DFT results

| compound | symmetry | functional | result | lab value |
|---|---|---|---|---|
| Ti4GeN2 | Cmcm | DFT (r2SCAN) | volumetric mass density 5.63 g/cm^3; energy above the convex hull of competing phases 46 meV per atom; E_coh 6.01 eV atom⁻¹; density of states at the Fermi level 0.46 per eV per atom | - |
| Pt8Ta | I4/mmm | DFT (r2SCAN) | volumetric mass density 20.85 g/cm^3; energy above the convex hull of competing phases -52 meV per atom; E_coh 6.38 eV atom⁻¹; density of states at the Fermi level 0.86 per eV per atom | - |
| AlSi6P | R3m | DFT (r2SCAN) | volumetric mass density 2.30 g/cm^3; energy above the convex hull of competing phases 174 meV per atom; E_coh 4.39 eV atom⁻¹ | - |
| Pd4Sr3As4 | Immm | r2SCAN+rVV10 | volumetric mass density 6.95 g/cm^3; energy above the convex hull of competing phases 20 meV per atom; E_coh 4.23 eV atom⁻¹; density of states at the Fermi level 0.50 per eV per atom | - |
| CaMgNi4 | F-43m | DFT (r2SCAN) | volumetric mass density 5.93 g/cm^3; energy above the convex hull of competing phases 7 meV per atom; E_coh 3.86 eV atom⁻¹; density of states at the Fermi level 0.71 per eV per atom | - |
| Ni3CoSi4 | P21/m | DFT (r2SCAN) | volumetric mass density 6.11 g/cm^3; energy above the convex hull of competing phases 9 meV per atom; E_coh 5.14 eV atom⁻¹; density of states at the Fermi level 0.26 per eV per atom | - |
| Mg3CaSi4O12 | C2 | DFT (r2SCAN) | volumetric mass density 3.20 g/cm^3; energy above the convex hull of competing phases 16 meV per atom; E_coh 6.11 eV atom⁻¹ | - |
| LiNb2O5 | P-1 | DFT (r2SCAN) | volumetric mass density 5.17 g/cm^3; energy above the convex hull of competing phases 21 meV per atom; E_coh 6.34 eV atom⁻¹ | - |
| SrN2 | I4/mmm | DFT (r2SCAN) | volumetric mass density 4.15 g/cm^3; energy above the convex hull of competing phases -185 meV per atom; E_coh 4.45 eV atom⁻¹; density of states at the Fermi level 0.04 per eV per atom | - |
| Co5Ge3 | C2/c | DFT (r2SCAN) | volumetric mass density 8.76 g/cm^3; energy above the convex hull of competing phases 77 meV per atom; E_coh 4.41 eV atom⁻¹; density of states at the Fermi level 0.36 per eV per atom | - |
| ThPS | P4/nmm | DFT (r2SCAN) | volumetric mass density 7.55 g/cm^3; energy above the convex hull of competing phases 30 meV per atom; E_coh 5.86 eV atom⁻¹; density of states at the Fermi level 0.31 per eV per atom | - |
| Nb4Sr5O15 | P-3c1 | DFT (r2SCAN) | volumetric mass density 5.45 g/cm^3; energy above the convex hull of competing phases -20 meV per atom; E_coh 6.44 eV atom⁻¹ | Nb4Sr5O15 (phase not stated): density 5.49 g/cm³ (from XRD lattice parameters) |
| YFe8Al4 | I4/mmm | DFT (r2SCAN) | volumetric mass density 5.87 g/cm^3; energy above the convex hull of competing phases 80 meV per atom; E_coh 4.47 eV atom⁻¹; density of states at the Fermi level 0.60 per eV per atom | - |
| TeS2 | R-3m | r2SCAN+rVV10 | volumetric mass density 4.25 g/cm^3; energy above the convex hull of competing phases 89 meV per atom; E_coh 2.80 eV atom⁻¹ | - |
| Sc3GeSe2 | Immm | DFT (r2SCAN) | volumetric mass density 4.90 g/cm^3; energy above the convex hull of competing phases -19 meV per atom; E_coh 5.11 eV atom⁻¹; density of states at the Fermi level 0.31 per eV per atom | - |
| Mn2TaB4 | Immm | DFT (r2SCAN) | volumetric mass density 8.98 g/cm^3; energy above the convex hull of competing phases -13 meV per atom; E_coh 6.17 eV atom⁻¹; density of states at the Fermi level 0.24 per eV per atom | - |